Computed values

Compound & Space group & Case & Functional & Remark & Result \\
\hline
rhombohedral LN & #161 & Cu dopant on a Nb site & r2SCAN with HSE06 band edges & less sure for a partly filled d or f shell; the host's gap is unsure; this method missed its lab check & transition level above valence band (+3/+2) 1.13 eV; transition level below conduction band (+3/+2) 3.90 eV; transition level above valence band (+2/+1) 1.45 eV; transition level below conduction band (+2/+1) 3.58 eV; transition level above valence band (+1/-2) 1.57 eV; transition level below conduction band (+1/-2) 3.46 eV \\
Al(Me-amd)(C$_{2}$H$_{5}$)(a) → Al(C$_{2}$H$_{5}$)(a) + Me-amd(a) over RuAl(110) with Al/Ru termination & - & Me-amd: N,N'-dimethylacetamidinate & rev-vdW-DF2 & - & Al-N distance in the transition state (breaking bond) 2.51 Å; magnitude of the transition state's imaginary frequency (rigid slab) 85 cm-1; net Bader charge on the adsorbate in the transition state -0.21 e; zero-point correction to the forward barrier 0.01 eV \\